{"compound": "the reaction CO2* → CO* + O* on Ru(0001) precovered with 11.8 O per nm²", "system": "1.02 nm² cell", "method": "rev-vdW-DF2", "d_TS(O-C), breaking bond [Å]": 1.84, "magnitude of the imaginary frequency at the transition state in the rigid-slab approximation [cm⁻¹]": 348, "net Bader charge of the adsorbate at the transition state [e]": -0.73, "zero-point energy correction to the forward activation energy [eV]": -0.06}